Simulation summary

Task: estimate the DFT (PBEsol) result for orthorhombic FeMnNi$_{5}$Pt in Amm2, No. 38.
Answer: theoretical E$_{g}$ 0.0 eV

Q: What does HSE06 hybrid DFT give for tetragonal Ti$_{4}$W$_{5}$ in I4/mmm, No. 139 (+1.2% [100] uniaxial strain)?
A: The theoretical E$_{g}$ is 0.0 eV.

Q: What does r2SCAN meta-GGA give for Rb3ClBr2 in P-3m1?
A: The theoretical E$_{g}$ is 5.0 eV.

Task: estimate the r²SCAN+rVV10 result for monoclinic MoSSe$_{3}$Ti in Pm, No. 6 (lattice fixed to that of HfTiSSe$_{3}$).
Answer: theoretical E$_{g}$ 0.0 eV

Q: What does BLYP give for trigonal CuIr$_{3}$Ni$_{2}$ in P3m1, No. 156?
A: The theoretical E$_{g}$ is 0.0 eV.

Task: estimate the HSE06 hybrid DFT result for monoclinic BN$_{6}$Sc$_{4}$Y in P2/m, No. 10.
Answer: theoretical E$_{g}$ 1.3 eV

Q: What does HSE06 hybrid DFT give for monoclinic CoP$_{4}$V$_{3}$ in Pm, No. 6?
A: The theoretical E$_{g}$ is 0.0 eV.

Task: estimate the HSE06 hybrid DFT result for trigonal Ga$_{2}$Ir$_{3}$Ti$_{5}$ in P3m1, No. 156.
Answer: theoretical E$_{g}$ 0.0 eV